- monoclinic HfO2 (space group P21/c, monoclinic), chromium at the hafnium position (Cr_Hf), charge +1, spin 1/2, about C1 symmetry, nucleus: Hf with 7 O at 2.02 to 2.25 Å, 3.1 Å from the atom with the most spin: DD-PBE0 on HSE06 geometries (remark: hardly checked against measurements for such a metal; the isotropic part lacks core polarization) Hf-177 isotropic HFCC 32.3 MHz, ¹⁷⁷Hf anisotropic hyperfine parameter b (A∥ = a + 2b) 1.88 MHz